{"formula": "Sr2RuInO6", "sg": "Fm-3m", "xc": "HSE", "remark": "not the ground state", "heat of formation [eV per atom]": -1.98}